Simulation summary

r²SCAN gives NiRhIr [C2/m] a slope of ln(magnetic moment) vs. ln(volume) of 9.65 and a bulk modulus under hydrostatic loading of 262 GPa.

r²SCAN predicts that CaGa2Ge [Pnma] has a CIE 1976 lightness of 83, a redness (a*) of -1, a colour coordinate b* of 4 and a CIE 1976 a,b chroma of 4.

r²SCAN predicts that Ni5S4 [I-42m] has a density of states at the Fermi level of 0.82 per eV per atom.

r²SCAN gives HgAsO3 [P-31m] an electron density-of-states effective mass of 0.23 m_0, a conduction-band effective DOS at 300 K of 2.8e+18 per cm³, a ΔE to next CB of 3.65 eV, a valence-band hole effective mass of 0.80 m_0, a mdh* of 1.6 m_0 and a VB effective density of states at 300 K of 5.2e+19 per cm³.

r²SCAN predicts that Sr2Mg3ZnSn4 [P-4m2] has a reflectance (λ = 450 nm) of 59 %, a reflectance (λ = 550 nm) of 54 %, a reflectance (λ = 633 nm) of 45 % and a reflectance (λ = 650 nm) of 44 %.

HSE06 predicts that Zr2Ir2SbAs [Pm] has a calculated smallest valence-to-conduction band separation at the same k-point of 1.45 eV, a calculated fundamental gap including spin–orbit effects of 1.27 eV and a calculated minimum direct band gap with spin-orbit coupling of 1.27 eV.

r2SCAN+rVV10 gives Na3SrEu2Sb3 [Amm2] a density of states at the Fermi level of 0.014 per eV per atom.

r2SCAN+rVV10 predicts that Tl5Os2Br12 [P-1] has a magnetic moment on the osmium atom of 0.11 μ_B.

r²SCAN gives Fe6GeSi [P4/mmm] an elastic stiffness constant C11 of 224 GPa, an elastic stiffness constant C12 of 142 GPa, an elastic stiffness constant C13 of 145 GPa, an elastic stiffness constant C33 of 220 GPa, an elastic stiffness constant C44 of 120 GPa and an elastic stiffness constant C66 of 119 GPa.

r²SCAN gives In14GaSn [P4/mmm] a mean atomic volume of 25.9 A^3/atom.

r²SCAN gives Y2Rh3PdGe4 [P-4m2] a mean net atomic charge of Y from Bader analysis of 1.79 e, a mean net atomic charge of Rh from Bader analysis of -0.99 e, a mean net atomic charge of Pd from Bader analysis of -0.60 e and a mean net atomic charge of Ge from Bader analysis of 0.00 e.

r²SCAN predicts that SrCu3Ga2 [P6/mmm] has a magnitude of the Cu quadrupole coupling constant of 4.95 MHz, a position of the highest-frequency peak in the copper NQR spectrum of 2.52 MHz, a Vzz(Ga) of -7.26 ×10²¹ V/m², a Ga quadrupolar asymmetry parameter ηQ of 0.00, a magnitude of the Ga quadrupole coupling constant of 30.0 MHz and a position of the highest-frequency peak in the gallium NQR spectrum of 15.0 MHz.

r2SCAN shifted to the HSE06 gap predicts that Sb6O13 [Imm2] has a lowest photon energy with direct absorption coefficient α_dir ≥ 1 μm⁻¹ of 4.09 eV, a calculated absorption onset relative to the band gap of 0.87 eV, a lowest photon energy with direct absorption coefficient α_dir ≥ 10 μm⁻¹ of 4.91 eV, an optical absorption coefficient for vertical transitions at a wavelength of 589 nm of 0.00 per μm and an ideal PCE at 0.5 μm absorber thickness (direct transitions only) of 0.1 %.

r²SCAN predicts that MnSc2HfS6 [R3] has a shear modulus G of 36.7 GPa, a Young's modulus (Y) of 96.1 GPa, a lateral contraction ratio ν of 0.31, a density of 4.11 g cm⁻³, a bulk modulus under hydrostatic loading of 83.8 GPa and an elastic anisotropy (universal index) of 0.05.

r²SCAN predicts that Au2PbP2 [Cmcm] has an Au 5d partial density of states at the Fermi level per eV per Au atom of 0.087, a Pb 6s partial density of states at the Fermi level per eV per Pb atom of 0.046, a Pb 6p partial density of states at the Fermi level per eV per Pb atom of 0.84 and a P 3p partial density of states at the Fermi level per eV per P atom of 0.16.

r²SCAN gives YIn(AsO4)2 [I-4m2] a shear modulus G of 59.7 GPa, a Young's modulus (Y) of 157 GPa, a lateral contraction ratio ν of 0.32, a density of 5.28 g cm⁻³, a bulk modulus under hydrostatic loading of 136 GPa and an elastic anisotropy (universal index) of 1.8.

r²SCAN gives TlUVO6 [C2] a Tl 6s electron count per atom (filled states) of 1.9, a band center ε_6s − E_VBM of occupied Tl states of -2.20 eV, a Tl 6p electron count per atom (filled states) of 0.4, a band center ε_6p − E_VBM of occupied Tl states of -2.81 eV, a U 6d electron count per atom (filled states) of 1.7 and a band center ε_6d − E_VBM of occupied U states of -3.35 eV.

r2SCAN shifted to the HSE06 gap gives K6Ge2O7 [P21/c] a refractive index n along [010] at λ = 589 nm of 1.61, a 589 nm index of refraction with vibration direction nearly normal to (001) of 1.63 and a principal refractive index at 589 nm (8° from a) of 1.63.

r2SCAN+rVV10 gives YAuSnSe3 [Pnma] an energy above the hull (EAH) of 93 meV atom⁻¹, a cohesive energy Ec of 4.30 eV atom⁻¹, a density of 6.79 g cm⁻³ and an E_form (SOC) of -1.001 eV atom⁻¹.

r²SCAN predicts that Sc3Sn7 [Cmmm] has a calculated fundamental gap including spin–orbit effects of 0.00 eV.

r²SCAN gives CsCuF4 [I4/mcm] an electron effective mass of 11.00 m_0.

r²SCAN predicts that BaLa4In5 [P4/mmm] has a formation enthalpy of -0.61 eV atom⁻¹.

r²SCAN predicts that KNi2P2 [C2/m] has a mean atomic volume of 18.9 A^3/atom.

r2SCAN+U shifted to the HSE06 gap predicts that Mn3Sn(PO4)6 [P1] has a calculated absorption onset relative to the band gap of 0.02 eV, a lowest photon energy with direct absorption coefficient α_dir ≥ 10 μm⁻¹ of 0.84 eV, an optical absorption coefficient for vertical transitions at a wavelength of 589 nm of 7.7 per μm and an ideal PCE at 0.5 μm absorber thickness (direct transitions only) of 24.7 %.

HSE06 predicts that C7H8N2O3 [Pnma] has a calculated bandgap energy of 2.26 eV.

r²SCAN predicts that La2RuIrB2N2 [P-4m2] has an Ir 5d electron count per atom (filled states) of 7.8, a barycentre of the filled part of the Ir 5d band referenced to the Fermi energy of -3.16 eV, a B 2p electron count per atom (filled states) of 2.0, a barycentre of the filled part of the B 2p band referenced to the Fermi energy of -4.46 eV, a N 2p electron count per atom (filled states) of 3.9 and a barycentre of the filled part of the N 2p band referenced to the Fermi energy of -3.66 eV.

r²SCAN gives EuBi2O4Br [P4/mmm] an energy above the hull (EAH) of 0.0 meV atom⁻¹, a cohesive energy Ec of 4.39 eV atom⁻¹, a density of 8.33 g cm⁻³ and an E_form (SOC) of -1.857 eV atom⁻¹.

r2SCAN+U gives Ba2ThPuO6 [C2/m] a magnetic moment on the plutonium atom of 3.58 μ_B.

r²SCAN predicts that SrCo2SbN [Cmcm] has a mean net atomic charge of Sr from Bader analysis of 1.43 e, a mean net atomic charge of Co from Bader analysis of 0.23 e, a mean net atomic charge of Sb from Bader analysis of -0.55 e and a mean net atomic charge of N from Bader analysis of -1.34 e.

r²SCAN gives VNi2Pt [I-4m2] an interband part of Im ε(ω) at a photon energy of 0.5 eV of 39, an interband part of Im ε(ω) at a photon energy of 0.75 eV of 47, an interband part of Im ε(ω) at a photon energy of 1 eV of 43, an interband part of Im ε(ω) at a photon energy of 1.25 eV of 46, an interband part of Im ε(ω) at a photon energy of 1.5 eV of 44 and an interband part of Im ε(ω) at a photon energy of 2 eV of 52.

r2SCAN shifted to the HSE06 gap predicts that AcZn2VN4 [I-42m] has an ordinary-ray index of refraction at a wavelength of 589 nm of 2.91 and a refractive index along the c axis at 589 nm of 2.90.

r²SCAN gives cubic SiP2 a bare plasma frequency ωpl of 2.81 eV, an rms electron group velocity at EF of 6.24 ×10⁵ m/s and an interconnect figure of merit ρλ of 39.9 ×10⁻¹⁶ Ω m².